wurtzite GaN [P63mc], Sr on Ga's site, charge -1, atom: N with 3 Ga at 1.88 Å and 1 Sr at 2.33 Å, 2.3 Å from the defect | r2SCAN ΔSCF (remark: such values missed their lab check) | core-level N 1s binding-energy shift (relative to the perfect crystal) -1.43 eV | initial-state part of the N 1s shift (relative to the perfect crystal) -1.55 eV | final-state (screening) part of the N 1s shift (relative to the perfect crystal) 0.12 eV
pristine AlN(10-10), N atom (bonded to H and 2 Si, and to Al of the surface; donating an H bond to N) of intact adsorbed SiMe3(NHSiMe3), surface concentration Γ = 0.59 nm⁻² | r2SCAN ΔSCF on r2SCAN+rVV10 geometries (remark: not checked against measurements; at best metastable, as a reacted form is lower) | core-level N 1s binding-energy shift (relative to N bonded to H and 2 Si in gaseous SiMe3(NHSiMe3)) 0.86 eV | initial-state part of the N 1s shift (relative to N bonded to H and 2 Si in gaseous SiMe3(NHSiMe3)) 2.34 eV | final-state (screening) part of the N 1s shift (relative to N bonded to H and 2 Si in gaseous SiMe3(NHSiMe3)) -1.48 eV
pristine TiN(100), N atom (in C2H6N; bonded to 2 C, and to Ti of the surface) of the adsorbed product of the step HfCp(NMe2)3 → Hf(C5H5)(NMe2)2* + NMe2*, surface concentration Γ = 0.86 nm⁻² | PBEsol ΔSCF on r2SCAN+rVV10 geometries (remark: not checked against measurements; the program warned about the relaxation's electronic state; the product may have lower forms; the hole is probably overscreened in this small cell) | core-level N 1s binding-energy shift (relative to N bonded to 2 C and Hf in gaseous HfCp(NMe2)3, a mean over 3 such atoms, after adding the adsorbate-free surface's work function) -2.12 eV
4H-SiC(11-20) surface covered with nitrided SiO2, N atom (bonded to 3 Si at 1.75 to 1.77 Å; 5.9 Å from the defect's centre; 0.9 Å into the 4H-SiC from the interface) at interstitial H (charge -1; 3.5 Å into the amorphous SiO2 from the interface) in a stack | r2SCAN ΔSCF on HSE06 geometries (remark: atoms' shifts narrowly missed their lab check; one small model of the interface) | core-level N 1s binding-energy shift (relative to the same atom without the defect) -0.33 eV
bare C54-TiSi2(001), N atom (bonded to 2 C and Si) of intact adsorbed SiH3(NiPr2), coverage 0.64 per nm² | RPBE ΔSCF on r2SCAN+rVV10 geometries (remark: not checked against measurements; the thin slab distorts; the surface is metastable, as it has a lower form; a bond of the surface opens) | core-level N 1s binding-energy shift (relative to N bonded to 2 C and Si in gaseous SiH3(NiPr2), after adding the adsorbate-free surface's work function) -1.92 eV
Si3N4 on the polar faces of Al0.25Ga0.75N, N atom (bonded to 3 Si at 1.64 to 1.70 Å; 4.6 Å from the defect's centre; 3.7 Å into the amorphous Si3N4 from the interface at the N face (000-1) of Al0.25Ga0.75N) at an N vacancy (charge +1; 0.8 Å into the Al0.25Ga0.75N from the interface at the N face (000-1) of Al0.25Ga0.75N) in a stack | PBEsol ΔSCF on HSE06 geometries (remark: atoms' shifts narrowly missed their lab check; one small model of the interface; includes this model's interface dipole) | core-level N 1s binding-energy shift (relative to the mean line inside the Al0.25Ga0.75N without the defect) 0.03 eV | initial-state part of the N 1s shift (relative to the mean line inside the Al0.25Ga0.75N without the defect) -0.78 eV | final-state (screening) part of the N 1s shift (relative to the mean line inside the Al0.25Ga0.75N without the defect) 0.81 eV
SiO2/GaN (polar faces), N atom (bonded to 1 Si at 1.70 Å and 3 Ga at 2.03 to 2.08 Å; bonded to the added Si; 1.3 Å into the GaN from the interface at the Ga face (0001) of GaN) at a Ga dangling bond (backed by three N) with Si in place of the Ga (charge +2; 1.3 Å into the GaN from the interface at the Ga face (0001) of GaN) in a stack | PBEsol ΔSCF on HSE06 geometries (remark: atoms' shifts narrowly missed their lab check; one small model of the interface) | core-level N 1s binding-energy shift (relative to the mean line inside the GaN without the defect) 1.30 eV | initial-state part of the N 1s shift (relative to the mean line inside the GaN without the defect) 1.17 eV | final-state (screening) part of the N 1s shift (relative to the mean line inside the GaN without the defect) 0.13 eV
(0001)-oriented β-Si3N4 with surface concentrations of 6.0 × 10¹⁴ OH/cm² and 6.0 × 10¹⁴ NH/cm², N atom (in C16H40N4Ta, which has no bond to the surface; bonded to H, 2 C and Ta; donating an H bond to O) of reacted Ta(NtBu)(NEt2)3 (turned into C16H40N4Ta (with H from the slab, with no bond to the surface)), surface concentration Γ = 0.67 nm⁻² | PBEsol ΔSCF on r2SCAN+rVV10 geometries (remark: not checked against measurements; the surface is metastable, as it has a lower form; other products may be lower) | core-level N 1s binding-energy shift (relative to N bonded to 2 C and Ta in gaseous Ta(NtBu)(NEt2)3) 2.32 eV
Si3N4 on the polar faces of GaN, N atom (bonded to 1 H at 1.02 Å and 3 Ga at 1.92 to 1.95 Å; 3.2 Å from the defect's centre; 1.0 Å into the GaN from the interface at the N face (000-1) of GaN) at a Si dangling bond (backed by three N) with added OH (charge 0; 1.4 Å into the amorphous Si3N4 from the interface at the N face (000-1) of GaN) in a stack | HSE06 ΔSCF (remark: atoms' shifts narrowly missed their lab check; one small model of the interface) | core-level N 1s binding-energy shift (relative to the same atom without the defect) -0.27 eV
bare alpha-Al2O3 (0001), N atom (bonded to H, and to O and Al of the surface; donating an H bond to O) of intact adsorbed NH, surface concentration Γ = 0.73 nm⁻² | r2SCAN ΔSCF on r2SCAN+rVV10 geometries (remark: not checked against measurements; less sure, as electrons probably drifted into a level that the hole pulls down) | core-level N 1s binding-energy shift (relative to N bonded to 3 H in gaseous NH3) -1.85 eV | final-state (screening) part of the N 1s shift (relative to N bonded to 3 H in gaseous NH3) -2.65 eV
pristine (-111) facet of m-HfO2, N atom (bonded to 2 C and Zr; one of 2 alike) of intact adsorbed Zr(NMe2)4, surface concentration Γ = 0.76 nm⁻² | PBEsol ΔSCF on r2SCAN+rVV10 geometries (remark: not checked against measurements) | core-level N 1s binding-energy shift (relative to N bonded to 2 C and Zr in gaseous Zr(NMe2)4) -0.37 eV
α-quartz SiO2(10-10) with 7.6 vicinal silanols per nm², N atom (in C2H8N, which has no bond to the surface; bonded to 2 H and 2 C; donating 2 H bonds to O) of reacted HNMe2 (turned into C2H8N (with H from the slab, with no bond to the surface)), coverage 0.76 per nm² | PBEsol ΔSCF on r2SCAN+rVV10 geometries (remark: not checked against measurements; other products may be lower) | core-level N 1s binding-energy shift (relative to N bonded to H and 2 C in gaseous HNMe2) 2.12 eV
clean NiSi(010) slab (Miller indices referred to the Pnma cell with b shortest), N atom (bonded to 2 C and Hf, and to Si of the surface; one of 2 alike) of intact adsorbed Hf(NMe2)4, surface concentration Γ = 0.44 nm⁻² | PBEsol ΔSCF on r2SCAN+rVV10 geometries (remark: not checked against measurements; the thin slab distorts; the surface is metastable, as it has a lower form; partly dissociated, with a bond stretched by over 18%) | core-level N 1s binding-energy shift (relative to N bonded to 2 C and Hf in gaseous Hf(NMe2)4, after adding the adsorbate-free surface's work function) 0.79 eV
pristine InAs(110), N atom (in C6H18HfN3; bonded to 2 C and Hf; one of 3 alike) of the adsorbed product of the step Hf(NMe2)4 → Hf(NMe2)3* + NMe2*, surface concentration Γ = 0.64 nm⁻² | HSE06 ΔSCF on r2SCAN+rVV10 geometries (remark: not checked against measurements; the product may have lower forms) | core-level N 1s binding-energy shift (relative to N bonded to 2 C and Hf in gaseous Hf(NMe2)4) -0.20 eV
pristine Mo(110), N atom (bonded to 2 C and Si, and to Mo of the surface) of intact adsorbed SiH3(NMe2), surface concentration Γ = 0.89 nm⁻² | PBEsol ΔSCF on r2SCAN+rVV10 geometries (remark: not checked against measurements; at best metastable, as a reacted form is lower) | core-level N 1s binding-energy shift (relative to N bonded to 2 C and Si in gaseous SiH3(NMe2), after adding the adsorbate-free surface's work function) -0.77 eV
Si(100)-(2×1) with one OH and one H coadsorbed on each dimer in a non-alternating arrangement along the row, N atom (in C6H19AlN3; bonded to 2 C and Al; accepting an H bond from O) of reacted Al(NMe2)3 (turned into C6H19AlN3 (with H from the slab, on O)), surface concentration Γ = 0.85 nm⁻² | PBEsol ΔSCF on r2SCAN+rVV10 geometries (remark: not checked against measurements; the surface is metastable, as it has a lower form; other products may be lower) | core-level N 1s binding-energy shift (relative to N bonded to 2 C and Al in gaseous Al(NMe2)3) -0.71 eV
SiO2 with an underlying Si3N4 layer, N atom (bonded to 3 Si at 1.66 to 1.80 Å; 2.6 Å from the defect's centre; 4.0 Å into the amorphous Si3N4 from the interface) at interstitial O (charge -2; 3.2 Å into the amorphous Si3N4 from the interface) in a stack | PBEsol ΔSCF on HSE06 geometries (remark: atoms' shifts narrowly missed their lab check; one small model of the interface; not converged with the cell's size) | core-level N 1s binding-energy shift (relative to the same atom without the defect) -1.13 eV | initial-state part of the N 1s shift (relative to the same atom without the defect) -1.10 eV | final-state (screening) part of the N 1s shift (relative to the same atom without the defect) -0.03 eV
bare Pt(111), N atom (in H3NSi3; bonded to 3 Si, and to Pt of the surface) of reacted trisilylamine (split into H3NSi3 (on Pt) and 6 × H (on Pt)), coverage 0.94 per nm² | PBEsol ΔSCF on r2SCAN+rVV10 geometries (remark: not checked against measurements; other products may be lower) | core-level N 1s binding-energy shift (relative to N bonded to 3 Si in gaseous SiH3(NSi2H6), after adding the adsorbate-free surface's work function) -0.96 eV
zinc-blende GaAs, Ga antisite on the As site next to N on the As site, charge -2, atom: N with 4 Ga at 2.03 to 2.12 Å, part of the defect | r2SCAN ΔSCF (remark: such values missed their lab check; one k-point can split like atoms by about 0.3 eV) | core-level N 1s binding-energy shift (relative to N on As's site at charge 0) -0.59 eV | initial-state part of the N 1s shift (relative to N on As's site at charge 0) -0.59 eV | final-state (screening) part of the N 1s shift (relative to N on As's site at charge 0) 0.00 eV
Si4O5N2 on (001)-oriented Si, added N atom (bonded to 3 Si at 1.83 to 1.87 Å; 0.8 Å into the Si from the interface) at a Si dangling bond (backed by three Si, a centre of the Pb family) with N in place of the Si (charge 0; 0.8 Å into the Si from the interface) in a stack | PBEsol ΔSCF on HSE06 geometries (remark: atoms' shifts narrowly missed their lab check; one small model of the interface; includes this model's interface dipole) | core-level N 1s binding-energy shift (relative to the mean line inside the amorphous Si4O5N2 without the defect) -0.33 eV | initial-state part of the N 1s shift (relative to the mean line inside the amorphous Si4O5N2 without the defect) 1.13 eV | final-state (screening) part of the N 1s shift (relative to the mean line inside the amorphous Si4O5N2 without the defect) -1.46 eV
coherent epitaxial film of Al0.25Ga0.75N on the (0001) surface of GaN, N atom (bonded to 3 Ga at 1.87 to 2.00 Å and 1 Al at 1.94 Å; 3.2 Å from the defect's centre; 1.0 Å into the Al0.25Ga0.75N from the interface at the Ga face (0001) of GaN) at an N vacancy (charge +3; 1.6 Å into the GaN from the interface at the Ga face (0001) of GaN) in a stack | PBEsol ΔSCF on HSE06 geometries (remark: atoms' shifts narrowly missed their lab check; one small model of the interface; the alloy is an ordered stand-in; includes this model's interface dipole) | core-level N 1s binding-energy shift (relative to the mean line inside the GaN without the defect) 1.22 eV | initial-state part of the N 1s shift (relative to the mean line inside the GaN without the defect) 1.23 eV | final-state (screening) part of the N 1s shift (relative to the mean line inside the GaN without the defect) -0.01 eV
p(2×1)-O/W(110) (0.5 ML, threefold hollow), N atom (in C2H6N; bonded to 2 C, and to 2 W of the surface) of the adsorbed product of the step Hf(NMe2)4 → Hf(NMe2)3* + NMe2*, surface concentration Γ = 0.88 nm⁻² | RPBE ΔSCF on r2SCAN+rVV10 geometries (remark: not checked against measurements; the product may have lower forms) | core-level N 1s binding-energy shift (relative to N bonded to 2 C and Hf in gaseous Hf(NMe2)4, after adding the adsorbate-free surface's work function) 0.53 eV
h-BN, B antisite on the N site next to a B antisite on the N site, at the measured lattice, charge 0, atom: N with 3 B at 1.39 to 1.42 Å, 2.5 Å from the defect | PBEsol ΔSCF on r2SCAN geometries (remark: such values missed their lab check) | core-level N 1s binding-energy shift (relative to the perfect crystal) -0.74 eV
structurally distorted (100)-oriented cubic TaN with a bare surface, N atom (bonded to 2 H and N, and to Ta of the surface; one of 2 alike) of intact adsorbed N2H4, surface concentration Γ = 0.65 nm⁻² | PBEsol ΔSCF on r2SCAN+rVV10 geometries (remark: not checked against measurements; the thin slab distorts; the surface is metastable, as it has a lower form; the slab is probably too thin, so it may be 0.4 eV off) | core-level N 1s binding-energy shift (relative to N bonded to 2 H and N in gaseous N2H4, after adding the adsorbate-free surface's work function) -0.76 eV
Al2O3/GaN(0001) interface, N atom (bonded to 1 N at 1.26 Å and 2 Ga at 2.02 to 2.08 Å; 1.6 Å from the defect's centre; 5.7 Å into the GaN from the interface at the N face (000-1) of GaN) at a Ga vacancy (charge +3; 4.2 Å into the GaN from the interface at the N face (000-1) of GaN) in a stack | PBEsol ΔSCF on HSE06 geometries (remark: atoms' shifts narrowly missed their lab check; one small model of the interface; the glass has partly ordered; atoms move off their sites; not converged with the cell's size) | core-level N 1s binding-energy shift (relative to the same atom without the defect) 2.29 eV | initial-state part of the N 1s shift (relative to the same atom without the defect) 2.52 eV
Si3N4 on (001)-oriented Si, N atom (bonded to 3 Si at 1.73 to 1.74 Å; 2.8 Å from the defect's centre; 3.7 Å into the amorphous Si3N4 from the other interface) at an N vacancy (charge 0; spin moment 1 μB; 4.3 Å into the amorphous Si3N4 from the interface) in a stack | HSE06 ΔSCF (remark: atoms' shifts narrowly missed their lab check; one small model of the interface; the mean of any spin-split line) | core-level N 1s binding-energy shift (relative to the mean line inside the amorphous Si3N4 without the defect) 0.11 eV
pristine Pd(111), N atom (bonded to 2 C, and to Pd of the surface) of intact adsorbed pyridine, surface concentration Γ = 0.95 nm⁻² | RPBE ΔSCF on r2SCAN+rVV10 geometries (remark: not checked against measurements) | core-level N 1s binding-energy shift (relative to N bonded to 2 C in gaseous pyridine, after adding the adsorbate-free surface's work function) -1.55 eV
Si2N2O on (001)-oriented Si, N atom (bonded to 4 Si at 1.79 to 1.93 Å; 4.4 Å from the defect's centre; 0.6 Å into the amorphous Si2N2O from the interface) at an N vacancy (charge +1; 3.2 Å into the amorphous Si2N2O from the interface) in a stack | HSE06 ΔSCF (remark: atoms' shifts narrowly missed their lab check; one small model of the interface) | core-level N 1s binding-energy shift (relative to the mean line inside the amorphous Si2N2O without the defect) 1.48 eV
pristine (-111) facet of m-ZrO2, N atom (bonded to N) of intact adsorbed N2O, surface concentration Γ = 0.75 nm⁻² | r2SCAN ΔSCF on r2SCAN+rVV10 geometries (remark: not checked against measurements; less sure, as electrons probably drifted into a level that the hole pulls down) | core-level N 1s binding-energy shift (relative to N bonded to N in gaseous N2O) -1.22 eV | final-state (screening) part of the N 1s shift (relative to N bonded to N in gaseous N2O) -2.08 eV
pristine Cu(111), N atom (bonded to 2 C and Hf, and to Cu of the surface; one of 3 alike) of intact adsorbed HfCp(NMe2)3, surface concentration Γ = 0.67 nm⁻² | r2SCAN ΔSCF on r2SCAN+rVV10 geometries (remark: not checked against measurements) | core-level N 1s binding-energy shift (relative to N bonded to 2 C and Hf in gaseous HfCp(NMe2)3, a mean over 3 such atoms, after adding the adsorbate-free surface's work function) 0.52 eV | initial-state part of the N 1s shift (relative to N bonded to 2 C and Hf in gaseous HfCp(NMe2)3, a mean over 3 such atoms, after adding the adsorbate-free surface's work function) 2.71 eV | final-state (screening) part of the N 1s shift (relative to N bonded to 2 C and Hf in gaseous HfCp(NMe2)3, a mean over 3 such atoms, after adding the adsorbate-free surface's work function) -2.19 eV
HfSiO4 [I41/amd], F on the O site next to N on the O site, charge 0, atom: N with 1 Si at 1.62 Å and 2 Hf at 2.08 to 2.13 Å, part of the defect | r2SCAN ΔSCF (remark: such values missed their lab check) | core-level N 1s binding-energy shift (relative to N on O's site at charge -1) 0.76 eV | initial-state part of the N 1s shift (relative to N on O's site at charge -1) 0.67 eV | final-state (screening) part of the N 1s shift (relative to N on O's site at charge -1) 0.09 eV
(0001) face of hexagonal-phase La2O3 after hydroxylation, with OH at an areal density of 10.0 nm⁻², N atom (in C8H24N4Ta; bonded to 2 C and Ta; accepting an H bond from O; one of 4 alike) of the adsorbed product of the step O-H* + Ta(NMe2)5 → O-Ta(NMe2)4* + HNMe2, surface concentration Γ = 0.83 nm⁻² | HSE06 ΔSCF on r2SCAN+rVV10 geometries (remark: not checked against measurements; one of several forms of this termination; the surface is metastable, as it has a lower form; the product may have lower forms; a little less sure, as it converged slowly) | core-level N 1s binding-energy shift (relative to N bonded to 2 C and Ta in gaseous Ta(NMe2)5, a mean over 5 such atoms) -1.64 eV